{"formula": "ordered PbZr0.5Ti0.5O3", "sg": "#160", "case": "tantalum interstitial defect (Ta_i)", "xc": "DFT-r2SCAN", "remark": "the spin is unsure; a lower state may be missing; the guest may have taken a host atom's site", "N_unpaired (q = +5)": 0.0, "N_unpaired (q = +4)": 1, "N_unpaired (q = +3)": 0.0}
{"formula": "aluminum arsenide (AlAs)", "case": "tin on the aluminum site (Sn_Al)", "xc": "DFT-r2SCAN", "N_unpaired (q = +1)": 0.0, "N_unpaired (q = 0)": 1}
{"formula": "cubic scandium oxide", "sg": "#206", "case": "chromium on the scandium site (Cr_Sc), lattice site of multiplicity 8 and Wyckoff letter a, bonded to 6 O, bond lengths averaging 2.12 Å", "xc": "DFT-r2SCAN", "N_unpaired (q = +3)": 0.0, "N_unpaired (q = +2)": 1, "N_unpaired (q = +1)": 2, "N_unpaired (q = 0)": 3, "N_unpaired (q = -1)": 4, "local magnetic moment on the Cr atom in charge state +2, within its PAW sphere [μ_B]": 1.11}
{"formula": "ordered In0.125Al0.875N", "sg": "#8", "case": "tantalum on the aluminum site (Ta_Al), ordered alloy, Wyckoff position 4b, coordinated by 4 N at an average distance of 1.90 Å", "xc": "DFT-r2SCAN", "remark": "the spin is unsure", "N_unpaired (q = +2)": 0.0, "N_unpaired (q = +1)": 1, "N_unpaired (q = 0)": 2, "local magnetic moment on the Ta atom in charge state +1, within its PAW sphere [μ_B]": 0.55, "local magnetic moment on the Ta atom in charge state 0, within its PAW sphere [μ_B]": 1.12}
{"formula": "4H-SiC", "sg": "P63mc", "case": "F on C's site, on the 2b site with 4 Si neighbours at a mean 1.88 Å", "xc": "DFT-r2SCAN", "N_unpaired (q = +3)": 0.0, "N_unpaired (q = +2)": 1, "N_unpaired (q = +1)": 0.0, "N_unpaired (q = 0)": 1, "N_unpaired (q = -1)": 0.0, "local magnetic moment on the F atom in charge state +2, within its PAW sphere [μ_B]": 0.04}
{"formula": "α-arsenic triselenide", "case": "bromine on the selenium site (Br_Se), occupying 4e with 2 As neighbours at an average 2.43 Å", "xc": "r²SCAN+rVV10", "N_unpaired (q = +1)": 0.0, "N_unpaired (q = 0)": 1, "N_unpaired (q = -1)": 0.0, "local magnetic moment on the Br atom in charge state 0, within its PAW sphere [μ_B]": 0.04}
{"formula": "rhombohedral LaAlO3", "sg": "R-3c", "case": "interstitial Na", "xc": "DFT-r2SCAN", "remark": "a lower state may be missing", "N_unpaired (q = +1)": 0.0, "N_unpaired (q = 0)": 1}
{"formula": "YAG (YAG)", "case": "silicon on the oxygen site (Si_O)", "xc": "DFT-r2SCAN", "N_unpaired (q = +6)": 0.0, "N_unpaired (q = +4)": 0.0, "N_unpaired (q = +2)": 0.0, "N_unpaired (q = 0)": 0.0, "N_unpaired (q = -1)": 1, "N_unpaired (q = -2)": 0.0}
{"formula": "2H-tungsten diselenide", "case": "indium on the tungsten site (In_W)", "xc": "r²SCAN+rVV10", "remark": "the spin is unsure", "N_unpaired (q = 0)": 1, "N_unpaired (q = -2)": 1, "local magnetic moment on the In atom in charge state 0, within its PAW sphere [μ_B]": 0.00, "local magnetic moment on the In atom in charge state -2, within its PAW sphere [μ_B]": 0.00}
{"formula": "zinc-blende aluminum phosphide", "sg": "#216", "case": "arsenic interstitial defect (As_i)", "xc": "DFT-r2SCAN", "remark": "the spin is unsure; a lower state may be missing", "N_unpaired (q = +1)": 0.0, "N_unpaired (q = 0)": 1, "N_unpaired (q = -1)": 0.0, "local magnetic moment on the As atom in charge state 0, within its PAW sphere [μ_B]": 0.19}
{"formula": "orthorhombic strontium bismuth tantalate", "sg": "#36", "case": "potassium on the bismuth site (K_Bi)", "xc": "DFT-r2SCAN", "remark": "the spin is unsure", "N_unpaired (q = +3)": 1, "N_unpaired (q = +2)": 2, "N_unpaired (q = +1)": 1, "N_unpaired (q = 0)": 0.0, "N_unpaired (q = -2)": 0.0}
{"formula": "hafnium silicate (HfSiO4)", "sg": "#141", "case": "molybdenum interstitial defect (Mo_i)", "xc": "DFT-r2SCAN", "remark": "the spin is unsure; a lower state may be missing", "N_unpaired (q = +6)": 0.0, "N_unpaired (q = +5)": 1, "N_unpaired (q = +3)": 3, "N_unpaired (q = +2)": 2, "N_unpaired (q = +1)": 1, "N_unpaired (q = 0)": 0.0}